Calculated properties

MgMo2Si2 [P4/mbm, no. 127], (110) slab, 2 Mg termination above Mo and, on the other side, Mo termination above Si; r2SCAN; surface energy γ̄ (mean of top and bottom surfaces) 2.24 J/m2; directionally averaged mean tensile surface stress f 2.1 N/m
Ag2GaBS4 [I-4, no. 82], (102) slab, 2 S termination above Ag2GaBS and, on the other side, S termination above Ag2GaBS; r2SCAN; surface energy γ̄ (mean of top and bottom surfaces) 0.42 J/m2; E − E_VBM of occupied surface states 0.37 eV; offset of the empty surface band minimum below the bulk CBM 0.22 eV; directionally averaged mean tensile surface stress f 0.3 N/m
Pt4AlSi3 [Pm], (001) surface, ending in Si over Pt; r2SCAN; surface energy γ̄ (mean of top and bottom surfaces) 1.66 J/m2; directionally averaged mean tensile surface stress f 1.2 N/m
LiMnFeF6 [P321], (11-20) surface, ending in half a plane of F over Li2F2 and, on the other side, ending in half a plane of F over Li; r2SCAN+U; surface energy γ̄ (mean of top and bottom surfaces) 0.62 J/m2; E − E_VBM of occupied surface states 0.42 eV; directionally averaged mean tensile surface stress f 0.1 N/m
ScCu4In [F-43m, no. 216], (111) slab, 3 Cu termination above In and, on the other side, Sc termination above Cu; r2SCAN; surface energy γ̄ (mean of top and bottom surfaces) 1.76 J/m2; directionally averaged mean tensile surface stress f 0.5 N/m
SrCo2Al9 [P6/mmm], (10-10) surface, ending in 2 Al over Co and, on the other side, ending in SrAl over 2 Al; r2SCAN; surface energy γ̄ (mean of top and bottom surfaces) 1.39 J/m2; directionally averaged mean tensile surface stress f 0.8 N/m
La4Au3Ge [Pmm2, no. 25], (001) slab, La termination above Ge and, on the other side, La termination above Au; r2SCAN; surface energy γ̄ (mean of top and bottom surfaces) 0.73 J/m2; directionally averaged mean tensile surface stress f 1.3 N/m
HfPtAl [P-62m], (11-21) surface, ending in 2 Pt over 2 Hf and, on the other side, ending in PtAl over Hf; r2SCAN; surface energy γ̄ (mean of top and bottom surfaces) 1.84 J/m2; directionally averaged mean tensile surface stress f 1.8 N/m
Er2Mo2C3 [C2/m, no. 12], (100) slab, Er termination above Mo and, on the other side, C termination above Er; r2SCAN; surface energy γ̄ (mean of top and bottom surfaces) 2.51 J/m2; directionally averaged mean tensile surface stress f -0.1 N/m
La6Mg23Sb [Fm-3m, no. 225], (100) slab, 4 Mg termination above 4 Mg and La and, on the other side, La4Mg3Sb termination above 4 Mg; r2SCAN; surface energy γ̄ (mean of top and bottom surfaces) 0.85 J/m2; directionally averaged mean tensile surface stress f 0.6 N/m
CuGa4AlTe8 [P-42m, no. 111], (102) slab, Te termination above Ga2AlTe2 and, on the other side, Te termination above CuGa2Te2; r2SCAN+rVV10; surface energy γ̄ (mean of top and bottom surfaces) 0.57 J/m2; directionally averaged mean tensile surface stress f 0.2 N/m
Y2FeCoGe2C [Cm, no. 8], (001) slab, YGe termination above Co and, on the other side, YGe termination above Fe; r2SCAN; surface energy γ̄ (mean of top and bottom surfaces) 1.12 J/m2; directionally averaged mean tensile surface stress f 1.3 N/m
Cd4TeSe3 [Pmm2, no. 25], (010) slab, CdTe termination above CdSe and, on the other side, CdSe termination above CdSe and CdSe; r2SCAN+rVV10; surface energy γ̄ (mean of top and bottom surfaces) 0.42 J/m2; directionally averaged mean tensile surface stress f 0.4 N/m
SrZn2AlGe [Imm2, no. 44], (011) slab, a half-occupied layer of Sr termination above Zn and, on the other side, a half-occupied layer of Sr termination above Al; r2SCAN; surface energy γ̄ (mean of top and bottom surfaces) 0.98 J/m2; directionally averaged mean tensile surface stress f 0.9 N/m
SrIrPdGaSn [P4/nmm], (001) surface, ending in half a plane of Sr over Ir and, on the other side, ending in half a plane of Sr over Sn; r2SCAN; surface energy γ̄ (mean of top and bottom surfaces) 1.16 J/m2; directionally averaged mean tensile surface stress f 0.3 N/m
Nb6Zn7 [R-3m], (0001) surface, ending in Nb over Zn and, on the other side, ending in 3 Zn over Nb; r2SCAN; surface energy γ̄ (mean of top and bottom surfaces) 2.12 J/m2; directionally averaged mean tensile surface stress f 1.9 N/m